Relaxed structures from a DFT study of a free-standing (110) film of 6 cation layers cut from tetragonal (P42/nmc) ZrO2; indexed on a 3.6 × 3.6 × 5.2 Å cell, at +1.5% biaxial strain, bare

They can include metastable forms, forms that only their symmetry keeps from distorting, and reference structures, such as a clean host or a free molecule. Many lattices were held, and may come from another functional. Learned potentials proposed many of the starting structures, and made any amorphous part.

A film (24 O and 12 Zr atoms), relaxed in r2SCAN+rVV10:
36
Lattice="5.16 0 0 0 5.2819 0 0 0 29" pbc="T T F"
O 1.755 0.583 6.991
O 4.291 3.272 7.12
Zr 0.512 1.845 7.863
Zr 3.068 4.559 7.967
O 1.569 3.376 8.749
O 4.203 0.781 8.761
O 1.385 0.989 9.648
O 3.866 3.787 9.868
Zr 2.33 2.588 10.583
Zr 5.022 0 10.718
O 3.671 1.329 11.485
O 1.328 4.031 11.687
O 1.118 1.424 12.092
O 3.987 4.168 12.499
Zr 2.626 0.381 13.117
Zr 0.213 2.903 13.364
O 4.368 1.098 14.059
O 1.457 4.449 14.42
O 1.845 1.893 14.461
O 4.405 3.459 15.148
Zr 0.04 0.233 15.675
Zr 2.514 3.169 15.938
O 3.343 5.208 16.444
O 0.952 1.669 16.904
O 1.149 4.28 17.303
O 3.434 2.281 17.58
Zr 2.507 0.534 18.267
Zr 0.016 2.942 18.445
O 3.925 4.548 19.011
O 1.029 1.452 19.443
O 3.543 1.547 20.134
O 0.999 3.955 20.144
Zr 4.764 0.036 20.893
Zr 2.1 2.558 21.116
O 3.485 4.036 21.735
O 0.864 1.282 22.009

A film (24 O and 12 Zr atoms), relaxed in r2SCAN+rVV10:
36
Lattice="5.16 0 0 0 5.2819 0 0 0 29.2" pbc="T T F"
O 0.19 3.751 6.999
O 3.01 1.042 7.338
Zr 1.425 5.027 7.904
Zr 4.187 2.452 8.126
O 2.683 3.706 8.635
O 0.615 1.325 9.03
O 0.3 4.055 9.576
O 3.449 1.708 10.077
Zr 1.777 2.882 10.48
Zr 4.648 0.249 10.831
O 3 4.335 11.228
O 1.072 1.343 11.778
O 0.652 3.914 12.148
O 3.891 0.935 12.738
Zr 2.2 5.045 13.094
Zr 5.101 2.41 13.48
O 3.415 3.572 13.832
O 1.508 1.289 14.436
O 1.072 3.996 14.764
O 4.325 1.713 15.368
Zr 2.639 2.875 15.72
Zr 0.38 0.24 16.106
O 3.849 4.35 16.462
O 1.928 1.371 17.052
O 1.508 3.941 17.422
O 4.74 0.95 17.972
Zr 3.092 5.036 18.369
Zr 0.803 2.403 18.72
O 4.291 3.577 19.123
O 2.28 1.23 19.624
O 1.966 3.959 20.17
O 5.057 1.579 20.565
Zr 3.553 2.833 21.074
Zr 1.155 0.258 21.296
O 4.73 4.244 21.862
O 2.39 1.534 22.201

A film (24 O and 12 Zr atoms), relaxed in r2SCAN+rVV10:
36
Lattice="5.16 0 0 0 5.2819 0 0 0 29.2" pbc="T T F"
O 1.539 0.703 7.011
O 4.119 3.344 7.011
Zr 0.304 1.98 7.864
Zr 2.884 4.621 7.864
O 3.982 0.854 8.692
O 1.402 3.495 8.692
O 1.122 1.19 9.737
O 3.702 3.831 9.737
Zr 4.773 0.047 10.599
Zr 2.193 2.688 10.599
O 3.661 1.505 11.486
O 1.081 4.146 11.486
O 1.259 1.728 12.375
O 3.839 4.369 12.375
Zr 2.696 0.597 13.28
Zr 0.116 3.237 13.28
O 4.099 1.762 14.19
O 1.519 4.403 14.19
O 1.67 1.58 15.023
O 4.25 4.222 15.023
Zr 0.548 0.137 15.937
Zr 3.128 2.778 15.936
O 4.244 1.326 16.844
O 1.663 3.967 16.844
O 1.502 1.135 17.706
O 4.082 3.776 17.705
Zr 0.102 2.306 18.597
Zr 2.682 4.947 18.598
O 3.795 1.201 19.467
O 1.215 3.842 19.467
O 0.925 1.531 20.504
O 3.505 4.172 20.505
Zr 4.603 0.404 21.336
Zr 2.023 3.045 21.336
O 3.37 1.683 22.189
O 0.79 4.324 22.189
